Simulation summary

We ran HSE06 on r2SCAN geometries on an O atom (bonded to 1 Ga and 2 Zn; 2.81 Å from the defect) at an O vacancy holding one H (charge +1; as H on metal; the missing O was bonded to 2 Ga and 2 Zn; nearest metals Ga at 1.9 Å, Zn at 2.1 Å, Zn at 2.5 Å, Ga at 3.0 Å and Zn at 3.1 Å) in amorphous indium gallium zinc oxide with an atomic ratio of In:Ga:Zn = 1:3:6 (remark: such values missed their lab check; a learned potential made the glass) and found that its nuclear quadrupole coupling constant C_Q of ¹⁷O is 5.16 MHz.
We ran PBEsol on C_{i} in wurtzite aluminum nitride (P63mc) (in the lowest-energy configuration along its migration path) (remark: a rival form or path lies close; not checked against measurements) and found that its lowest principal elastic dipole moment at charge +2 and E_F = E_v (positive sign: defect expands the lattice) is 7.7 eV, its intermediate principal value of the elastic dipole tensor (positive = expansive) for charge state +2, Fermi level at the VBM is 7.7 eV and its most positive principal value of the elastic dipole tensor for charge state +2, Fermi level pinned at the VBM (positive for an expansive defect) is 29.5 eV.
When the gas-phase reaction CH3CH(CH3)NC(CH3)NC(CH3)CH3 → CH3C(CH3)NC(CH3)NH + CH3CHCH2 is calculated with rev-vdW-DF2//PBE0-D3(BJ) (remark: the same calculation in ωB97M-V missed its lab check on main-group barriers), the activation enthalpy at 298 K (one step) is 229.1 kJ/mol.
We ran PBEsol ΔSCF on r2SCAN+rVV10 geometries on a C atom (bonded to H and 2 C, and to Cu of the surface; one of 2 alike) of intact adsorbed MgCp2 on bare Cu(111) (coverage 1.14 per nm²) (remark: not checked against measurements; partly dissociated, with a bond stretched by over 18%; at best metastable, as a reacted form is lower) and found that its core-level C 1s binding-energy shift (relative to C bonded to H, 2 C and Mg in gaseous MgCp2, after adding the adsorbate-free surface's work function) is -1.33 eV.
When a Zn atom (bonded to 4 O; 3.47 Å from the defect) at an O vacancy (charge 0; the missing O was bonded to 1 In, 2 Ga and 1 Zn; nearest metals Ga at 1.6 Å, In at 1.6 Å, Zn at 1.9 Å, Ga at 3.2 Å and Ga at 3.2 Å) in amorphous indium gallium zinc oxide with an atomic ratio of In:Ga:Zn = 1:2:1 is calculated with HSE06 on r2SCAN geometries (remark: such values missed their lab check; a learned potential made the glass; includes a lasting rearrangement of the glass), the ⁶⁷Zn quadrupolar coupling constant C_Q is 18.7 MHz.
When the reaction Ru(tmm)(CO)3 → Ru(tmm)(CO)2* + CO (Ru(tmm)(CO)3 = tricarbonyl(trimethylenemethane)ruthenium) at a full inhibitor layer of aniline (bound by aniline + OH* → C6H6N* + H2O; 4.2 per nm²) on Cu2O(100) with 5.6 bridging OH per nm² (a model of copper's native oxide) (1.43 nm² cell) is calculated with rev-vdW-DF2//r2SCAN+rVV10 (remark: not checked against measurements; from a constrained structure, not a true saddle), the saddle-point energy relative to the isolated reactants is 3.93 eV, the activation energy from the adsorbed state is 4.36 eV and the transition-state destabilization by the inhibitor (positive if raised), inhibited minus uninhibited surface at their respective best sites is 3.01 eV.
When an O atom (bonded to 2 In and 1 Ga; 3.83 Å from the defect) at an O vacancy (charge 0; the missing O was bonded to 4 In; nearest metals In at 2.0 Å, In at 2.1 Å, In at 2.5 Å, In at 2.5 Å and Ga at 3.5 Å) in low-density a-InGaZnO4 model with ρ = 5.53 g·cm⁻³ is calculated with r2SCAN (remark: not checked against measurements; a learned potential made the glass; with the core hole its sign may differ), the initial-state O 1s core-level shift (CLS) from the mean O binding energy in the defect-free film is 0.27 eV and the O 1s binding energy shift in the initial-state approximation, relative to the same atom without the defect is 0.12 eV.
We ran LAK + Boltzmann transport with a constant mean free path on Hg1 P1 Pd5 (P4/mmm) (at the r2SCAN equilibrium geometry) (remark: the same calculation in r2SCAN missed its lab check; the mean Hall coefficient's sign depends on the scattering that is assumed) and found that its single-band carrier concentration at 295 K from the absolute value of the mean R_H is 3.50 ×10²² cm⁻³ and its Hall mobility μ_H at 295 K per nanometer of mean free path is 1.27 cm²/Vs.
When wurtzite AlN with Lu on 4.17% of the cation sites (stress-free, one quasi-random Al46Lu2N48 cell, uniform polarization reversal through the layered hexagonal structure) is calculated with r2SCAN+rVV10, the mean anion displacement relative to the cations is 1.174 Å and the path-averaged Z* per anion is -2.97 e.
When CHC(ads) on (Co,Si)-terminated CoSi(100) (Si precoverage = 13.7 atoms/nm²) (surface cell area 1.17 nm²) is calculated with r2SCAN+rVV10//rev-vdW-DF2 (remark: the same calculation in rev-vdW-DF2 missed its lab check on clean surfaces; the slab's lower magnetic state isn't used), the formation energy ΔE_f with respect to gaseous CH4 and H2 is 3.33 eV and the ΔE_ads relative to the clean surface (positive = weaker adsorption) is -0.18 eV.
When a Cl atom (bonded to Hf, and to 2 Ru of the surface; one of 2 alike) of intact adsorbed HfCp2Cl2 on Ru(0001) (clean surface) (surface coverage 0.99 nm⁻²) is calculated with r2SCAN+rVV10 (remark: at best metastable, as a reacted form is lower), the internuclear distance of the chlorine-hafnium bond is 2.66 Å, the length of the shortest bond from chlorine to surface ruthenium is 2.51 Å, the maximum bond length r_max(Cl–Ru_surf) is 2.52 Å and the vertical distance above the highest heavy atom of the adsorbate-free surface is 2.1 Å.
When a surface Hf atom (bonded to 7 O; 2.2 Å below the surface's top heavy atom; one of 2 alike) of bare non-crystalline HfO2 is calculated with PBEsol ΔSCF on r2SCAN+rVV10 geometries (remark: its lab check passed, but had no case like this; one small patch, and a learned potential made the glass; its calibration, in a metal, may not carry over; less sure for a transition metal in a compound), the Hf 4f7/2 CEBE (vs. vacuum, calibrated to one measured line) is 21.68 eV.
When an isolated Al adatom on NH-terminated TiN(111) (1 ML NH on the sites of the next N layer) is calculated with rev-vdW-DF2 (remark: the same calculation in r2SCAN+rVV10 missed its lab check on barriers; an idealized termination), the minimum activation energy for surface diffusion by hopping is 0.684 eV.
When Ag_{C} in W2C (ditungsten carbide) (P-31m) (most stable of the symmetry-inequivalent sites) is calculated with PBEsol on r2SCAN geometries (remark: not checked against measurements), the dissolution energy of Ag with bulk Ag and diamond as reference states is 6.29 eV.
When the reaction Sc(HCOO)2* + F* + HCOOH(g) → Sc(HCOO)3* + HF(g) at a top Sc atom (originally bonded to 5 F) on ScF3(100) at its fivefold site (1.62 nm² cell) is calculated with rev-vdW-DF2//r2SCAN+rVV10 (remark: not checked against measurements; a state may be metastable), the reaction energy for uptake of the ligand is 0.27 eV.
We ran r2SCAN ΔSCF on r2SCAN+rVV10 geometries on a surface Al atom (bonded to 3 O, and to N of the adsorbate; 0.4 Å above the adsorbate-free surface's top heavy atom) beside intact adsorbed SiH3(NiPr2) on clean α-Al2O3(0001) (surface coverage 0.73 nm⁻²) (remark: its lab check passed, but had no case like this; at best metastable, as a reacted form is lower) and found that its Al 2p3/2 core-level shift with respect to the substrate line is -0.44 eV, its Al 2p3/2 core-level shift excluding final-state screening, relative to the same line of the substrate is -0.63 eV and its final-state (screening) contribution to the Al 2p3/2 binding energy shift from the substrate line is 0.19 eV.
We ran r2SCAN+rVV10 on tetrakis(dimethylamido)hafnium adsorbed on a full inhibitor layer of benzotriazole (bound by benzotriazole + OH* → C6H4N3* + H2O; 2.1 per nm²) on amorphous SiO2 with 4.1 OH per nm² (1.45 nm² cell) (remark: not checked against measurements; one patch of a glass that a learned potential made; the slab has a lower form) and found that its molecular E_ads, negative for exothermic adsorption is -0.86 eV.
We ran rev-vdW-DF2//r2SCAN+rVV10 on the etch step *WO + *Cl → WOCl(g) (the W is an adatom, and takes Cl from the terrace) on W(110) + 0.9 Cl nm⁻² (terrace) (1.13 nm² surface cell) (remark: not checked against measurements; the open-shell product is less sure) and found that its reaction energy with the separated products as the final state is 6.08 eV, its energy to desorb the gaseous product is 5.17 eV and its product desorption energy from the most stable adsorption geometry found is 6.63 eV.
When the reaction SiHCl3(g) → SiHCl2* + Cl* (dissociative adsorption) at the two atoms of one dimer (bare Si and bare Si) on Si(001)-(2×1):H with one C atom immediately below the reaction site, which is itself not part of the H coverage (2.36 nm² surface cell) is calculated with r2SCAN+rVV10 (remark: this method missed its lab check on barriers), the activation barrier relative to the adsorbed state is 0.16 eV, the energy of the transition state above the separated reactants is -0.24 eV, the backward reaction barrier is 2.37 eV and the E_a,overall (largest energy increase from any state to a later one) is 0.16 eV.
When the gas-phase reaction SiI3OCH3 → SiHI3 + HCHO is calculated with PBE0-D3(BJ) (remark: the same calculation in ωB97M-V missed its lab check on main-group barriers), the activation enthalpy at 298 K (one step) is 310.1 kJ/mol and the entropy of activation at 298 K and 1 bar for a single step is -9 J/(mol K).
We ran ωB97M-V//ωB97X-D3(BJ) on gas-phase negative ion formation via e⁻ + AlH2Cl → AlHCl⁻ + H (remark: not checked against measurements) and found that its thermochemical onset at 0 K is 1.96 eV.
We ran BEEF-vdW on rescaled rev-vdW-DF2 geometries on substitutional B on one Si site 0.4 Å below the Si-terminated TaSi2(10-12) surface (B moves off-site on relaxation) (remark: the same calculation in rev-vdW-DF2 missed its lab check on pure metals) and found that its substitution energy of B for Si (B referenced to gas-phase BH3 minus 3/2 H2, Si to solid Si) is 0.11 eV and its solute segregation energy (zero at the corresponding site 4.2 Å deep, negative where this site is more stable) is -0.50 eV.
We ran r2SCAN+rVV10 on an unsupported (010) nanosheet comprising 6 cationic layers of orthorhombic Pca21-Hf0.5Zr0.5O2 (P_s along c, interleaved Hf and Zr atomic layers, double-sided H2O adsorption, 1 per side per 27 Å² cell) (remark: not checked against measurements) and found that its average bond length of 2-fold coordinated surface O is 1.98 Å, its average Bader charge of 2-fold coordinated surface O is -1.23 e, its average bond length of 4-fold coordinated surface O is 2.20 Å, its average Bader charge of 4-fold coordinated surface O is -1.36 e, its mean cation–OH bond distance for 1-fold coordinated OH at the surface is 2.04 Å and its ⟨q_Bader⟩ of μ_1-OH at the surface is -0.67 e.
When the reaction SiH2Cl2* → SiH2Cl* + Cl* on Si-terminated ZrSi2(021) (axes c < a < b) is calculated with optB88-vdW//rev-vdW-DF2 (remark: not checked against measurements), the ΔE of reaction with adsorbates at infinite separation is -1.47 eV.